With r²SCAN, we obtain for Eu2Ni3Sb4 (space group No. 115) a formation enthalpy of -0.65 eV/atom.

With HSE06+D3, we obtain for PbSbO3Cl (space group R-3) a formation enthalpy of -1.36 eV/atom.

With HSE06+D3, we obtain for LuOAt (space group No. 129) a formation enthalpy of -2.75 eV/atom.

With r²SCAN, we obtain for Mg2GeS4 (space group No. 227) a formation enthalpy of -1.06 eV/atom.

Calculations on BaPtSi (space group P213) with r²SCAN yield a formation enthalpy of -1.08 eV/atom.

Calculations on SrRuIr2B2 (space group No. 65) (no spin) with r²SCAN yield a formation enthalpy of -0.47 eV/atom.

With r²SCAN, we obtain for Rb4GeO4 (space group No. 15) a formation enthalpy of -1.76 eV/atom.

With PBE, we obtain for CsCl-type CaPd a formation enthalpy of -0.66 eV/atom.